PBEsol on rescaled r²SCAN geometries run on Al3 Hf1 (I4/mmm), free-standing wire, 0.44 nm across and running along [001],, Al3Ti-type (D022), 8 atoms per axial period, composition Al6Hf2 (remark: partly reconstructed from the ideal cut) finished: maximum magnetic moment per atomic site = 0.14 Bohr magnetons, minimum atomic magnetic moment m_min (negative when opposite to the largest moment) = 0.00 Bohr magnetons, sum of local magnetic moments per 8-atom cell = 0.38 Bohr magnetons
r²SCAN ΔSCF run on amorphous InGaO_x (In/Ga = 3/1), O atom (of those within 4 Å) whose 1s level changes most at an O vacancy (charge +2) (remark: not checked against measurements; a learned potential made the glass; without the cell's charged background, about 0.2 eV higher per unit of positive charge; some sites aren't minima in HSE06; some sites include a lasting rearrangement of the glass) finished: mean O 1s core-level binding-energy shift over 35 sites (relative to the O mean in the defect-free film) = 0.40 eV, O 1s chemical shift with respect to the average O 1s binding energy in the defect-free film, lowest of 35 sites = -0.54 eV, highest O 1s core-level shift among 35 sites, relative to the mean O 1s binding energy of the defect-free film = 1.10 eV, site-averaged oxygen 1s core-electron binding energy shift (ΔCEBE) for the 7 sites bonded to 2 indium and 1 gallium atoms, relative to the oxygen mean in the defect-free film = 0.28 eV, site-averaged oxygen 1s core-electron binding energy shift (ΔCEBE) for the 6 sites bonded to 2 indium and 2 gallium atoms, relative to the oxygen mean in the defect-free film = 0.79 eV, mean O 1s core-level binding-energy shift over the 6 sites bonded to 3 In (relative to the O mean in the defect-free film) = -0.11 eV
PBE0-D3(BJ)/SMD//B3LYP-D4 run on Si–O bond cleavage in SiF3-OTi(OH)3 (titanium silicate cluster model) by OH⁻ in aqueous solution, with 3 extra explicit water molecules and 1 M etchant, via an associative route (remark: this method missed its lab check; includes the metal's uptake of water; the metal may hold too few waters; forms with a further bridge, which can be much lower, were left out) finished: Gibbs free energy of association of the separated reactants into the reactant complex at 25 °C = -44.4 kJ/mol, free energy of TS1 (Si–O formation with H transfer) relative to the isolated reactants at 25 °C = -24.7 kJ/mol, ΔG(INT1, adduct) at 25 °C relative to separated reactants = -62.8 kJ/mol, G_rel(TS2) at 25 °C (Si–O bond making, isolated reactants = 0) = -22.4 kJ/mol, relative free energy at 25 °C of the adduct formed as the second intermediate, with the sum of the isolated reactants set to zero = -33.1 kJ/mol, G(INT3, adduct) − G(separated reactants) at 25 °C = -21.7 kJ/mol
RPBE run on magnesium difluoride (P42/mnm), rutile structure, uniaxial tensile stress along [100] (remark: not checked against measurements) finished: engineering tensile strain at peak stress = 22.5 %
PBEsol on HSE06 geometries run on rutile (titanium(IV) oxide), Mg–Mg defect pair (Mg_{Ti}–Mg_{Ti}), charge -1, spin 1/2, about C1 symmetry, nucleus: Mg with 6 O at 1.98 to 2.25 Å, part of the defect, 2.96 Å from the atom with the most spin (remark: this charge is never the stable one; the isotropic part lacks core polarization) finished: isotropic HFCC of magnesium-25 = -0.92 MHz, anisotropic ²⁵Mg hyperfine coupling constant b (A∥ = a + 2b) = -0.47 MHz
optB88-vdW//rev-vdW-DF2 run on reaction TiCpCl3(g) + 7/2 SiH4(g) → TiSi2(s) + 3/2 SiCl2(g) + 5/2 C2H2(g) + 7 H2(g) (remark: this method missed its lab check, putting depositions too far uphill) finished: electronic reaction energy ΔEr = 8.11 eV, free energy of reaction, ΔGr, at 200 °C and a partial pressure of 1 bar for each gas = 3.49 eV, free energy of reaction, ΔGr, at 300 °C and a partial pressure of 1 bar for each gas = 2.64 eV, free energy of reaction, ΔGr, at 400 °C and a partial pressure of 1 bar for each gas = 1.77 eV
ωB97M-V/SMD//B3LYP-D4 run on aqueous cleavage of the Ge-F bond of Ge(OH)3-F by F⁻, with 3 extra explicit water molecules and 1 M etchant, via an associative route (remark: this method missed its lab check) finished: free energy of activation ΔG_act (25 °C, max. rise from reactants or any prior minimum) = 37.0 kJ/mol, log10 of the per-bond transition state theory rate in s⁻¹ at 25 °C in 1 M etchant = 6.3
HSE06 run on zinc-blende InP (F-43m), Au on In's site, charge +1, spin 3/2, about Td symmetry, nucleus: P with 4 In at 2.56 Å, 10.54 Å from the atom with the most spin, mean of 12 alike (remark: the ground state is unsure; the isotropic part lacks core polarization) finished: smallest-magnitude principal value of the ³¹P hyperfine tensor = 0.95 MHz, ³¹P principal hyperfine coupling constant (intermediate in magnitude) = 1.34 MHz, largest-magnitude principal value of the ³¹P hyperfine tensor = 3.85 MHz